Simulation summary

We ran r2SCAN meta-GGA on W at the (11-24)[1-100] symmetric tilt grain boundary of hcp Ru (solute concentration at the boundary of 1 atom/0.65 nm²) (remark: not checked against measurements; the host has moments that may be an artifact) and found that its E(solute at its most stable site on either fracture surface) − E(solute on a substitutional site in bulk Ru) is -0.23 eV.